NbGaF3 (Pm-3m); PBEsol; Γ-point frequency of the computational cell's topmost phonon branch: 446.0 1/cm
C14H14N4O4 (P-1, #2), +3% biaxial strain in the (001) plane, other dimensions held; r²SCAN+D3(BJ) (remark: doubtful); CBM effective mass: 3.67 m_0